Simulation summary

[r2SCAN+U+rVV10] CoThCl6 [P-31c]: formation energy per atom = -1.9 eV/atom
[r2SCAN+U] MgMo₂O₄ [Fd3̄m, cubic]: formation energy per atom = -2.2 eV/atom
[r²SCAN] MgTi7O12 [C2/c]: formation energy per atom = -3.1 eV/atom
[r²SCAN] SmAgUO5 [P-1]: formation energy per atom = -2.9 eV/atom